Calculated properties

m-HfO$_{2}$, strontium incorporated on the hafnium sublattice (Sr$_{\mathrm{Hf}}$), charge -1, spin 1/2, about C1 symmetry, nucleus: O with 2 Hf at 2.02 to 2.09 Å, 1 O at 2.09 Å and 1 Sr at 2.38 Å, with the most spin by DD-PBE0 on HSE06 geometries (remark: this charge is never the stable one) => ¹⁷O A$_{iso}$ -50.6 MHz, ¹⁷O dipolar hyperfine coupling T (A∥ = a$_{iso}$ + 2T) -90.4 MHz, ¹⁷O quadrupolar coupling constant C$_{Q}$ -9.11 MHz, N↑ − N↓ in the atom's Voronoi cell 0.555 electrons
α-Al$_{2}$O$_{3}$ (R-3c), defect pair of calcium incorporated on the aluminum sublattice and carbon incorporated on the aluminum sublattice (Ca$_{\mathrm{Al}}$–C$_{\mathrm{Al}}$), charge -1, spin 1/2, about C1 symmetry, nucleus: O with 3 Al at 1.78 to 1.85 Å, 2.48 Å from the atom with the most spin by HSE => ¹⁷O A$_{iso}$ -15.8 MHz, ¹⁷O dipolar hyperfine coupling T (A∥ = a$_{iso}$ + 2T) -4.70 MHz, ¹⁷O quadrupolar coupling constant C$_{Q}$ 3.81 MHz, η 0.49, N↑ − N↓ in the atom's Voronoi cell 0.028 electrons, s-orbital spin population in the atom's PAW sphere 0.002 electrons
m-ZrO$_{2}$, chromium incorporated on the zirconium sublattice (Cr$_{\mathrm{Zr}}$), charge +1, spin 1/2, about C1 symmetry, nucleus: O with 1 Cr at 1.62 Å and 2 Zr at 2.43 to 2.58 Å, 1.62 Å from the atom with the most spin by r2SCAN on HSE06 geometries (remark: in a test radical the isotropic part was over 25% off the all-electron value) => ¹⁷O A$_{iso}$ 16.0 MHz, ¹⁷O dipolar hyperfine coupling T (A∥ = a$_{iso}$ + 2T) -5.82 MHz